First-principles data

formula	space group	theory	bulk modulus [GPa]
NiPd$_2$In$_3$	P$\bar{3}$m1	SevenNet-0 (machine-learned potential)	113
TaPSe	Immm	DFT-PBEsol	145
TaVCSe$_2$	P3m1	rVV10	69
BaMg$_2$SbBi	P3m1	DFT-PBEsol	38